First-principles data

Bi3Al5O12 in No. 230, point defect Pb_Bi by the study of a defect (r2SCAN, against HSE06's band edges, with one trapped carrier's self-interaction removed) -> defect formation energy for a midgap Fermi level, minimized over the allowed atomic chemical potentials -0.06 eV, E_form (lowest-energy defect site, midgap EF, growth conditions favouring the defect) -0.06 eV
NaLi2LaBi2 in No. 164, point defect H_i by the study of a defect (r2SCAN+rVV10, against HSE06's band edges) -> defect formation energy for a midgap Fermi level, minimized over the allowed atomic chemical potentials 0.92 eV
SiB3 in No. 74, point defect Al_i by the study of a defect (r2SCAN, against HSE06's band edges) -> defect formation energy for a midgap Fermi level, minimized over the allowed atomic chemical potentials 2.09 eV, energy to form the interstitial from its elemental reservoir at a mid-gap Fermi level 2.01 eV
Sn7GeO16 in No. 71, point defect Ti_Ge by the study of a defect (r2SCAN, against HSE06's band edges, with one trapped carrier's self-interaction removed) -> defect formation energy for a midgap Fermi level, minimized over the allowed atomic chemical potentials -0.04 eV
realgar (As4S4) in P21/c, N on S's site by the study of a defect (r2SCAN+rVV10, against HSE06's band edges) -> defect formation energy for a midgap Fermi level, minimized over the allowed atomic chemical potentials 2.33 eV
Ge2SeS in Pmc21, N on S's site by the study of a defect (r2SCAN+rVV10, against HSE06's band edges, with one trapped carrier's self-interaction removed) -> defect formation energy for a midgap Fermi level, minimized over the allowed atomic chemical potentials 1.84 eV
PtS in No. 84, point defect Ni_i by the study of a defect (r2SCAN, against HSE06's band edges) -> defect formation energy for a midgap Fermi level, minimized over the allowed atomic chemical potentials 1.24 eV, energy to form the interstitial from its elemental reservoir at a mid-gap Fermi level 1.11 eV
SrCa2O3 in No. 164, point defect C_i by the study of a defect (r2SCAN, against HSE06's band edges) -> defect formation energy for a midgap Fermi level, minimized over the allowed atomic chemical potentials 5.59 eV, energy to form the interstitial from its elemental reservoir at a mid-gap Fermi level 5.59 eV
Sc2Se3 in No. 70, point defect As_Se by the study of a defect (r2SCAN, against HSE06's band edges, with one trapped carrier's self-interaction removed) -> defect formation energy for a midgap Fermi level, minimized over the allowed atomic chemical potentials 1.03 eV, E_form (lowest-energy defect site, midgap EF, growth conditions favouring the defect) 1.03 eV
layered perovskite La2Ti2O7 in No. 4, point defect Ru_Ti by the study of a defect (r2SCAN, against HSE06's band edges) -> defect formation energy for a midgap Fermi level, minimized over the allowed atomic chemical potentials -0.09 eV
K2SrTh2Mo6O24 in No. 2, point defect Ta_Mo by the study of a defect (r2SCAN, against HSE06's band edges) -> defect formation energy for a midgap Fermi level, minimized over the allowed atomic chemical potentials 1.50 eV
Al2CO in No. 166, point defect Pd_Al by the study of a defect (r2SCAN, against HSE06's band edges) -> defect formation energy for a midgap Fermi level, minimized over the allowed atomic chemical potentials 3.70 eV, E_form (lowest-energy defect site, midgap EF, growth conditions favouring the defect) 3.70 eV